Simulation summary

## NiCo2Te4 (I41/amd), neutral Ni antisite on the Co site (NiCo), 28-atom supercell
HSE06 hybrid DFT results
average DOS within approximately ±0.4 eV of the Fermi level: 0.283 states/eV per atom

## In2Al4N3P3 (P1), substitutional Cd on the In site (CdIn) (site 1 of 2), sublattice concentration 1/4
HSE06 hybrid DFT results
average DOS within approximately ±0.4 eV of the Fermi level: 0.096 states/eV per atom

## HfTiMo2N2 (Pm)
HSE06 hybrid DFT results
average DOS within approximately ±0.4 eV of the Fermi level: 0.344 states/eV per atom

## Ru3Ir (P63/mmc), substitutional Cu on the Ru site (CuRu), sublattice concentration 1/18
HISS results
average DOS within approximately ±0.4 eV of the Fermi level: 0.608 states/eV per atom

## Ca2Pt3CuAl4 (C222), Cd substituting for Al (site 1 of 3), 1 in 12
r2SCAN meta-GGA results
average DOS within approximately ±0.4 eV of the Fermi level: 0.437 states/eV per atom

## Sc9Al3O2 (P-3m1), Co substituting for Al (site 1 of 2), 11.1% Co
GGA-PBEsol results
average DOS within approximately ±0.4 eV of the Fermi level: 0.824 states/eV per atom
spin polarization around the Fermi energy: 0.10 %
total spin moment per cell: 0.351 μB
largest atomic spin magnetic moment: 0.444 μB

## δ-Al3Ni2 (P-3m1), substitutional Sb on the Al site (SbAl) (6-fold site), sublattice concentration 1/18
HSE06 hybrid DFT results
average DOS within approximately ±0.4 eV of the Fermi level: 0.204 states/eV per atom

## Sc3Pt4In (R-3m)
HSE06 hybrid DFT results
average DOS within approximately ±0.4 eV of the Fermi level: 0.409 states/eV per atom